According to PET-OMat-S (machine-learned potential), Sn3Ge2SiN8 in R3m (+1% uniaxial strain along [1-100], other dimensions held) has a strain-induced change in total energy of 1.334 meV/atom and a tension-positive uniaxial stress of 3.695 GPa.
According to GFN1-xTB (tight binding), Pb3CdSe2Te2 in R-3m (-0.75% biaxial strain in the (11-20) plane) has a strain-induced change in total energy of 0.952 meV/atom and a mean in-plane stress (negative in compression) of -0.744 GPa.
According to MACE-MPA-0 (machine-learned potential), Ca4Zn2N2BiSb in P4/mmm (+4.5% shear, axes [001] and [110]) has a strain-induced change in total energy of 5.801 meV/atom and a shear stress σ_s of 1.972 GPa.
At the MACE-MPA-0 (machine-learned potential) level, La2TiGeO7 in Cmc21 (+4.5% shear, axes [001] and [100]) shows a strain-induced change in total energy of 7.787 meV/atom and a shear stress σ_s of 4.241 GPa.